We ran r2SCAN on HSE06 geometries on Y on Si's site in β-Si3N4 [P63/m] (charge +1, spin 1, about Cs symmetry, nucleus: Si with 4 N at 1.73 to 1.75 Å, 3.32 Å from the atom with the most spin, mean of 2 alike) (remark: the isotropic part lacks core polarization) and found that its isotropic ²⁹Si hyperfine coupling a is 3.50 MHz and its axial ²⁹Si hyperfine coupling b (A∥ = a + 2b) is -0.42 MHz.